DFT results

Mg2HfGa5(1 0 0) slab (space group I4/mmm, No. 139), 10.0 Å film
functional: HISS
work function: 4.00 eV